Ti₃Nb₂Ge₃ (space group P6₃/mcm, hexagonal), vanadium substitutional on Ti, site fraction 1/12; hybrid DFT (HSE06) (remark: doubtful); total spin moment per cell: 2.439 Bohr magnetons
In3S4 (space group Cmmm); r2SCAN-L (remark: doubtful: it includes the strain energy of another functional's geometry); ΔE_f: -0.70 eV per atom
Sr₂CoCuP₂ (space group P-6m2, hexagonal), P_Cu⁰ defect, 24-atom simulation cell, with respect to the elemental phases; r2SCAN+rVV10; E_form: 0.44 eV
Sc5Pd4Zn (space group P4/mmm), (110) surface, 9.2 Å film; BEEF-vdW (remark: doubtful); average DOS within approximately ±0.2 eV of the Fermi level: 0.743 states/eV per atom
Zn₃Al (110) (space group P4/mmm, tetragonal), 5.9 Å thick film; DFT (r2SCAN) (remark: doubtful); average DOS within approximately ±0.2 eV of the Fermi level: 0.447 states/eV per atom
ordered Ga₀.₄Al₀.₆As₀.₂Sb₀.₈ (010) (space group Cm, monoclinic), 4.3 Å thick film; sX-LDA; calculated bandgap energy: 1.75 eV
ordered Hf₀.₅Zr₀.₅SnS₄ (space group I-4m2, tetragonal); HSE12; calculated bandgap energy: 2.22 eV
NbTe₅ (space group Cmcm, orthorhombic), 2D form, thickness of 2 layers; DFT-LDA; WF: 4.39 eV
ScCuIn (space group P6₃/mmc, hexagonal), Hf_Sc defect, site fraction 1/12; hybrid DFT (HSE06); average DOS within approximately ±0.4 eV of the Fermi level: 0.535 states/eV per atom
pyrite-type iron ditelluride (001) (space group Pa-3, cubic), 6.2 Å thick film; HISS; calculated direct gap E_g,dir: 2.280 eV
ordered LaIr₂Sn₁.₅Ge₀.₅ (space group P-4m2, tetragonal), Sn_Ir⁰ defect (site 1 of 3), supercell of 30 atoms; vdW-DF-cx; average DOS within approximately ±0.4 eV of the Fermi level: 0.588 states/eV per atom
Mg3Y3IrPt2 (space group P-62m), (10-10) surface, 6.3 Å film; hybrid DFT (HSE06); WF: 3.24 eV
Y₂SiSe (11-20) (space group R-3m, rhombohedral), 10.1 Å thick film; r2SCAN+rVV10; surface formation energy: 1.53 J m-2
TaNb₂Si₄Ge₂ (space group P1, triclinic); DFT (r2SCAN); average DOS within approximately ±0.4 eV of the Fermi level: 0.295 states/eV per atom; Hill-averaged shear modulus G_H: 140.9 GPa; E_Hill: 334.2 GPa; ΔE_mix vs. C222 TaNb₂Ge₆ and C222 TaNb₂Si₆: 20.21 meV atom⁻¹; polycrystalline Poisson's ratio ν (Hill average): 0.186; v_L (polycrystal): 6.905 km s⁻¹
MgPbSnS₃ (space group P3m1, trigonal), V_Pb⁰ defect, 24-atom simulation cell, with respect to the elemental phases; r2SCAN+SOC; E_form: 0.60 eV
1T-TiS2 (space group P-3m1), Nb substituting for Ti, 1 in 9; rVV10; substitutional energy: 0.89 eV